Computed values

| Compound | Case | Method | Remark | Segregation energy at the most stable site, relative to the most stable site in bulk Al (negative = bound) [eV] |
|---|---|---|---|---|
| Ti at the Σ5 (310)[001] symmetric tilt grain boundary in fcc Al | 0.99 at/nm² of solute | RPBE | the same calculation in r2SCAN missed its lab check | -0.09 |